compound	space group	system	method	theoretical band-gap energy [eV]
Li4InVO6	#8	+1% biaxial strain in the (001) plane	PBE0	4.88